First-principles data

r²SCAN gives TiWFe4 (space group F-43m) an imaginary part of the interband dielectric function at 0.5 eV of 50, an imaginary part of the interband dielectric function at 0.75 eV of 58, an imaginary part of the interband dielectric function at 1 eV of 56, an imaginary part of the interband dielectric function at 1.25 eV of 41, an imaginary part of the interband dielectric function at 1.5 eV of 31 and an imaginary part of the interband dielectric function at 2 eV of 33. r²SCAN gives V5Fe3 (space group P4/mmm) an imaginary part of the interband dielectric function at 3 eV of 23 and an imaginary part of the interband dielectric function at 5 eV of 9.9.